Simulation summary

When SrSb2O6 (space group P63/mcm) is calculated with r2SCAN, the shear elastic modulus is 45.4 GPa, the E-modulus is 119 GPa, the ν is 0.31, the D_calc is 5.40 g cm⁻³, the bulk modulus B is 93.4 GPa and the elastic anisotropy (universal index) is 0.91.
We ran r2SCAN shifted to the HSE06 gap on monoclinic Li₄O₆PbTi (space group C2, monoclinic) and found that its zero-frequency electronic refractive index is 2.08, its optical dielectric constant is 4.31, its refractive index at 589 nm is 2.15, its zero-frequency electronic birefringence Δn(0) is 0.130, its refractive-index anisotropy at 589 nm is 0.155 and its V-number is 19.